C₁₅H₂₂N₂ (P2₁, monoclinic) / r2SCAN+rVV10 / calculated direct band gap: 2.64 eV
CaNi₆Ga₆ (Immm, orthorhombic) / r2SCAN meta-GGA / lightness (L*): 80 / CIELAB a*: 5 / CIELAB b*: 10 / CIELAB chroma C*: 11
Pt₂AgZn (R3̄m, rhombohedral) / r2SCAN meta-GGA / 450 nm reflectance: 46 % / 550 nm reflectance: 56 % / 633 nm reflectance: 61 % / 650 nm reflectance: 62 %
FeAlBr₆ (Cm, monoclinic) / r2SCAN+U+rVV10 / Fe 3d electron count per atom (filled states): 5.9 / DOS-weighted average of E − E_VBM over occupied Fe 3d states: -5.48 eV / Al 3p electron count per atom (filled states): 1.6 / Br 4p electron count per atom (filled states): 5.4 / DOS-weighted average of E − E_VBM over occupied Br 4p states: -1.48 eV
Zr2Ni9Sb (P4/mmm) / r2SCAN meta-GGA / Zr 4d electron count per atom (filled states): 3.2 / Zr 4d-band center vs. E_F (occupied states): -3.39 eV / Ni 3d electron count per atom (filled states): 8.9 / Ni 3d-band center vs. E_F (occupied states): -2.22 eV / Sb 5s electron count per atom (filled states): 1.6 / Sb 5s-band center vs. E_F (occupied states): -11.12 eV
Ca5SiO4(AsO4)2 (P212121) / r2SCAN meta-GGA / Si 3p electron count per atom (filled states): 0.9 / DOS-weighted average of E − E_VBM over occupied Si 3p states: -3.07 eV / As 4s electron count per atom (filled states): 0.5 / DOS-weighted average of E − E_VBM over occupied As 4s states: -8.11 eV / As 4p electron count per atom (filled states): 1.2 / DOS-weighted average of E − E_VBM over occupied As 4p states: -4.71 eV
Ba₂Pt₄Ga₃Sn (P4̄m2, tetragonal), 119Sn Mössbauer spectroscopy / r2SCAN meta-GGA / Sn isomer shift relative to CaSnO₃ or SnO₂: 1.85 mm/s / quadrupolar splitting for Sn: 0.66 mm/s / main component V_zz of the EFG tensor at Sn: -7.95 ×10²¹ V/m² / asymmetry parameter η of the Sn EFG tensor: 0.00
Sr2La4As3O2 (I4/mmm) / r2SCAN+rVV10 / N(E_F): 0.21 per eV per atom
CaYIr₄Ge₄ (P4/mmm, tetragonal) / r2SCAN meta-GGA / ΔH_f: -0.78 eV atom⁻¹
C26H36N4O8Zn (P-1) / r2SCAN+rVV10 / shortest H–O bond length: 0.98 Å / shortest N–H bond length: 1.02 Å / shortest H–C bond length: 1.08 Å / shortest C–O bond length: 1.26 Å / shortest N–C bond length: 1.33 Å / closest C–C contact distance: 1.39 Å
AlCrSe₃ (P2₁/m, monoclinic) / r2SCAN+rVV10 shifted to the HSE06 gap / calculated blueshift of the absorption onset from the bandgap: 0.29 eV / optical absorption edge at 10 μm⁻¹ (direct transitions only): 2.43 eV / direct absorption coefficient at 589 nm: 1.3 per μm / η_max of an ideal 0.5 μm thick solar cell (direct transitions only): 18.7 %
C₁₂H₈F₂N₂ (P2₁/c, monoclinic) / r2SCAN+rVV10 / C 2p electron count per atom (filled states): 2.7 / DOS-weighted average of E − E_VBM over occupied C 2p states: -5.05 eV / H 1s electron count per atom (filled states): 0.7 / DOS-weighted average of E − E_VBM over occupied H 1s states: -6.09 eV / N 2p electron count per atom (filled states): 3.2 / DOS-weighted average of E − E_VBM over occupied N 2p states: -4.12 eV
Mg₅Ag₂Ga₁₂ (C2/m, monoclinic) / r2SCAN meta-GGA / Ag 4d electron count per atom (filled states): 9.7 / Ag 4d-band center vs. E_F (occupied states): -5.92 eV / Ga 4s electron count per atom (filled states): 1.3 / Ga 4s-band center vs. E_F (occupied states): -6.28 eV / Ga 4p electron count per atom (filled states): 2.4 / Ga 4p-band center vs. E_F (occupied states): -3.63 eV
SrAuZn₂Ga (Imm2, orthorhombic) / r2SCAN meta-GGA / optical dielectric constant (real part, 633 nm): -13 / ε_2 at 633 nm: 15
FeCr2V3(PO4)6 (P1) / r2SCAN+U / P 3p electron count per atom (filled states): 1.0 / DOS-weighted average of E − E_VBM over occupied P 3p states: -6.96 eV / O 2p electron count per atom (filled states): 5.0 / DOS-weighted average of E − E_VBM over occupied O 2p states: -4.76 eV
Pt2VSe6 (P21/m) / r2SCAN+rVV10 / mean Bader atomic volume of platinum: 17.3 Å³ / mean Bader atomic volume of vanadium: 10.0 Å³ / mean Bader atomic volume of selenium: 25.7 Å³
LaY₂Mg₃ (P4/mmm, tetragonal) / r2SCAN meta-GGA / volume: 29.0 Å^3/atom
Y₂SbS (R3̄m, rhombohedral) / r2SCAN+rVV10 / ρλ product along the least favorable axis: 20.5 ×10⁻¹⁶ Ω m²
CuV₂F₁₂ (P1̄, triclinic) / r2SCAN+U+rVV10 / saturation magnetization: 0.065 T
RbFe₂AuBr₈ (P1̄, triclinic) / HSE06 hybrid DFT / largest magnitude of the magnetisation integrated over one Fe-centred atomic sphere: 3.90 μB / largest magnitude of the magnetisation integrated over one Br-centred atomic sphere: 0.15 μB
PuCoSb (F4̄3m, cubic) / HSE06 hybrid DFT / calculated direct band gap: 0.85 eV
Mg₂NiIn₈ (P4/mmm, tetragonal) / r2SCAN meta-GGA / ρλ product along the least favorable axis: 13.0 ×10⁻¹⁶ Ω m²
Ba4OSe2S (Imma) / r2SCAN+rVV10 / bulk modulus B_0: 46 GPa
Ca2HoTaO6 (P21/c) / r2SCAN meta-GGA / m_h at 9° to the (001) plane normal: 2.1 m_e / b-axis hole effective mass: 7.5 m_e / hole effective mass m_h* at 9° from [100]: 9.8 m_e